Calculated properties

- amorphous SiO2 with a surface OH concentration of 4.1 × 10¹⁴ cm⁻², etch step (*O)2Si(OH)2 + H2O(g) + NH3(g) → (*O)Si(OH)3 + *OH + NH3(g) (H2O breaking the Si-O back bond, with NH3 as the proton's relay; once the site has reacted with 1 H2O), initial d(Si-O) = 1.61, 1.63, 1.63, 1.63 Å at the reacting Si, 1.63 Å bond broken, cell area 1.45 nm²: HSE06-D3(BJ)//r2SCAN+rVV10 (remark: r2SCAN+rVV10 missed its lab check on barriers; a higher saddle may lie on the way; one patch of a glass that a learned potential made; one site of one small amorphous model; the surface is metastable, as it has a lower form) ΔE‡ relative to the adsorbed reactants 1.23 eV, E(TS) − E(separated reactants) -0.36 eV, activation barrier in the backward direction from an intermediate 0.49 eV, overall energy barrier (largest increase from any state to a subsequent one, including desorption) 1.43 eV
- (2×1)-reconstructed Si(100) carrying one H on every dimer atom, etch step (*Si)SiCl3 → *SiCl + SiCl2(g) (SiCl2 leaving; once the site has reacted with 2 HCl), periodic surface cell, 1.18 nm² in area: HSE06-D3(BJ)//r2SCAN+rVV10 (remark: r2SCAN+rVV10 missed its lab check on barriers) kinetic barrier 1.65 eV, ETS − E_products(ads) 0.11 eV, overall barrier including desorption (largest rise from any state to a later one) 2.07 eV